DFT results

* InGaBi2 [P-4m2]: PBEsol Fermi-surface average of v<sub>F</sub> 6.338 10⁵ m/s
* L12 Ag3Au [Pm-3m]: rSCAN (remark: doubtful) Fermi-surface average of v<sub>F</sub> 11.45 10⁵ m/s
* orthorhombic MoAg [Cmmm], ε_[001] = +2%, uniaxial: PBEsol (remark: doubtful) Fermi-surface average of v<sub>F</sub> 4.930 10⁵ m/s
* hexagonal In [P6<sub>3</sub>/mmc]: revPBE (remark: doubtful) Fermi-surface average of v<sub>F</sub> 13.11 10⁵ m/s
* rhombohedral NiAg [R-3m]: AM05 Fermi-surface average of v<sub>F</sub> 2.999 10⁵ m/s, largest single-site spin moment (m<sub>max</sub>) 0.407 μB
* orthorhombic IrPt<sub>2</sub> [Immm], (001) in-plane biaxial strain of +1%: LDA Fermi-surface average of v<sub>F</sub> 3.545 10⁵ m/s
* cubic TaW<sub>2</sub>Re [F-43m]: r2SCAN Fermi-surface average of v<sub>F</sub> 4.963 10⁵ m/s
* cubic Li<sub>3</sub>Cu [Pm-3m]: WC+SOC (remark: doubtful) Fermi-surface average of v<sub>F</sub> 6.359 10⁵ m/s